{"formula": "Ti9Pb2C6", "sg": "P-31m", "case": "interstitial He", "xc": "r²SCAN", "change in total magnetization of the cell upon insertion of one He atom [μ_B]": 0.00}
{"formula": "CSiZr3", "sg": "Cmcm", "case": "helium interstitial defect (He_i)", "xc": "r²SCAN", "change in total magnetization of the cell upon insertion of one He atom [μ_B]": 0.00}